[PET-OMat-S (machine-learned potential)] Al3Ga2InP6 (#115), neutral antisite Ga on the Al sublattice (site 1 of 2), 24-atom cell, from the pure elements: E_form = 0.41 eV
[GGA-PBEsol] Ru2LaB2(0 1 0) surface (#70), 6.8 Å film: density of states N(E) averaged over approximately EF ± 0.2 eV = 0.786 states/eV per atom
[r2SCAN+rVV10] Mo2SSe2Te (Cm), sheet, 2 layers (remark: doubtful): CBM depth below vacuum = 4.12 eV
[HSE] OsFrF6(11-20) surface (#148), 12.1 Å film: CBM depth below vacuum = 4.95 eV
[r2SCAN+SOC] Sc2SiSe(11-20) surface (#166), 7.6 Å film: density of states N(E) averaged over approximately EF ± 0.2 eV = 0.306 states/eV per atom
[r2SCAN+D3(BJ)] TaMo4Se10 (P1), sheet, 1 layer: energy of cleavage = 0.50 J m-2
[r²SCAN] Nb2HfN(1 0 0) surface (#129), 6.5 Å film: work function = 3.61 eV
[GGA-PBEsol] AgAu3In8 (P422): bulk elastic modulus = 75 GPa
[HSE] CuY3O6(1 1 0) surface (#2), 8.6 Å film: calculated band gap = 2.32 eV
[r²SCAN] MgTi2Nb (P4/mmm), (110) surface, 11.7 Å film: γ_surf = 1.79 J m-2
[r²SCAN] RuCuLaGe2 (#22): density of states N(E) averaged over approximately EF ± 0.4 eV = 0.727 states/eV per atom, arithmetic mean of the Voigt and Reuss shear moduli = 40.09 GPa, aggregate Young's modulus Y (VRH) = 106.9 GPa, polycrystalline Poisson's ratio ν (Hill average) = 0.334, polycrystalline longitudinal sound velocity = 4.474 km s⁻¹, speed of sound (shear waves, polycrystal) = 2.235 km s⁻¹
[GGA-PBEsol] HfRhAs (P-62m), (10-10) surface, 5.7 Å film: γ_surf = 2.11 J m-2
[r²SCAN] MnRb2Cl4 (#139), O on the Cl site (next to 1 Mn), 1 in 16: ΔE_sub = 1.57 eV
[PBEsol+SOC] hexagonal BaTiO3 (P63/mmc), Ag substituting for Ti (site 1 of 2), 1 in 6: cell spin magnetic moment = 1 μB, maximum spin magnetic moment on a single atom = 0.317 μB, largest single-atom μ_orb (magnitude) = 0.038 μB
[r²SCAN] MoTa4C4(1 0 0) surface (#87), 6.9 Å film: work function = 3.66 eV
[r2SCAN+D4] CdLi2SiS4(1 0 0) surface (#82), 14.0 Å film: ionization potential (IP) = 5.92 eV